DFT results

With HSE06 on r2SCAN geometries, we obtain for the 24 Zn atoms in a-InGaZnO4 at a low density of 5.24 g/cm³ (non-defective cell, melt-quench realization 6) (remark: such values missed their lab check; a learned potential made the glass) a mean size of the quadrupole coupling C_Q of ⁶⁷Zn (over all) of 28.3 MHz, a mean size of the quadrupole coupling C_Q of ⁶⁷Zn (over the 3 bonded to 3 O) of 51.5 MHz, a mean size of the quadrupole coupling C_Q of ⁶⁷Zn (over the 18 bonded to 4 O) of 25.9 MHz and a mean size of the quadrupole coupling C_Q of ⁶⁷Zn (over the 3 bonded to 5 O) of 18.8 MHz.